Computed values

Task: estimate the DFT-r2SCAN result for MnIr2 in I4_1/amd.
Answer: formation enthalpy -0.29 eV/atom

Q: What does r2SCAN+rVV10 give for Na2WO4 in Fd-3m?
A: The elastic shear modulus is 36 GPa and the elastic modulus (E) is 91 GPa.

Task: estimate the DFT-r2SCAN result for RbLi2AsSe4 in I-42m.
Answer: electronic dielectric permittivity εel (r2SCAN meta-GGA) 4.84

Q: What does r2SCANh give for Tl8ZrTi7W8O40F8 in Cm?
A: The total magnetic moment per atom is 0.00 μB per atom.